| crystal | case | functional | remark | E − E_polar at -2 V/nm [meV per 5-atom cell] | E − E_polar at -1 V/nm [meV per 5-atom cell] | E − E_polar at -0.4 V/nm [meV per 5-atom cell] | E − E_polar at 0 V/nm [meV per 5-atom cell] | E − E_polar at 0.4 V/nm [meV per 5-atom cell] | E − E_polar at 1 V/nm [meV per 5-atom cell] |
|---|---|---|---|---|---|---|---|---|---|
| α-In2Se3-type monolayer of In2S3 at the transition state of uniform reversal with its dipole opposite to the polar form's | the polar form is taken with its fourfold metal below and sixfold above, in an applied vertical field D/ε0, positive upward, atoms held fixed | GGA-PBEsol | not checked against measurements | 67.38 | 48.50 | 37.21 | 29.70 | 22.20 | 10.98 |
| α-In2Se3-type monolayer of Ga2S3 at the transition state of uniform reversal with its dipole opposite to the polar form's | the polar form is taken with its fourfold metal below and sixfold above, in an applied vertical field D/ε0, positive upward, atoms held fixed | LDA | not checked against measurements | 146.35 | 137.06 | 131.53 | 127.86 | 124.20 | 118.74 |